Q: What does r²SCAN+SOC give for Y4Al5Zn in Amm2 (+1% uniaxial strain along [100], other dimensions held)?
A: The N(E) within ~0.2 eV of E<sub>F</sub> is 0.723 states/eV per atom.

Q: What does DFT-LDA give for SnReS4 in C2/m?
A: The total magnetic moment per atom is 0.1 Bohr magnetons per atom.

Q: What does LAK give for Ta3Hf3GeSi2 in P-62m?
A: The calculated energy gap is 0.0 eV.

Task: estimate the PBEsol+D3(BJ) result for CaBeNH in P3m1.
Answer: volume 10 A^3/atom

Task: estimate the DFT (PBEsol) result for triclinic Mg<sub>2</sub>AsP<sub>7</sub> in P1 (-1% strain applied along the [001] axis) (remark: doubtful: the gap is so narrow that the bands may be inverted).
Answer: hole eff. mass (directional harmonic avg.) 0.306 m0

Q: What does DFT (PBEsol) give for tetragonal Sn<sub>2</sub>NbTaY<sub>2</sub> in P-4m2 (shear strain of +4.5% between the [110] and [001] directions)?
A: The N(E) within ~0.2 eV of E<sub>F</sub> is 1.043 states/eV per atom, the energy relative to the unstrained structure is 7.403 meV atom⁻¹ and the shearing stress is 2.277 GPa.

Task: estimate the DFT-LDA result for orthorhombic CrZr<sub>2</sub>Hf<sub>2</sub>N<sub>5</sub> in Immm (ferromagnetic).
Answer: calculated energy gap 0.0 eV

Q: What does r2SCAN meta-GGA give for rhombohedral Ir<sub>3</sub>Sc<sub>4</sub> in R-3m?
A: The c<sub>33</sub> is 185.0 GPa, the c<sub>44</sub> is 63.59 GPa, the Poisson's ratio (Hill) is 0.329, the v<sub>L</sub> (polycrystal) is 4.638 km/s, the polycrystalline transverse sound velocity is 2.341 km/s and the Debye temperature from elastic constants is 295.0 K.

Task: estimate the vdW-DF result for LaCdPS in R-3m.
Answer: E<sub>f</sub> -1.3 eV per atom

Task: estimate the DFT-LDA result for monoclinic Ni<sub>2</sub>PdNbSi<sub>4</sub> in Pm.
Answer: calculated energy gap 0.0 eV

Task: estimate the SevenNet-0 (machine-learned potential) result for YGaAl2N4 in C2/m.
Answer: B<sub>0</sub> 153 GPa

Q: What does OFR2 give for trigonal RhNiKCl<sub>6</sub> in P-31m?
A: The total magnetic moment per atom is 0.2 Bohr magnetons per atom.

Task: estimate the r²SCAN+rVV10 result for monoclinic AlB<sub>2</sub>N<sub>3</sub> in C2/m (at p = 1 GPa).
Answer: volume 10 A^3/atom

Q: What does r²SCAN+D3(BJ)-ATM give for monoclinic Mg<sub>4</sub>S<sub>2</sub>I<sub>3</sub>Br in Cm (same cell size and shape as Mg<sub>4</sub>Se<sub>2</sub>I<sub>3</sub>Br) (remark: doubtful)?
A: The average electron effective mass is 0.46 m0.

Q: What does DFT (PBEsol) give for tetragonal Zn<sub>2</sub>SrBaCl<sub>8</sub> in I-4?
A: The E<sub>f</sub> is -1.9 eV per atom.

Task: estimate the r2SCAN meta-GGA result for orthorhombic Ti<sub>2</sub>Ca<sub>2</sub>S<sub>3</sub>O<sub>3</sub> in Fmm2 (remark: doubtful).
Answer: hole eff. mass (directional harmonic avg.) 0.540 m0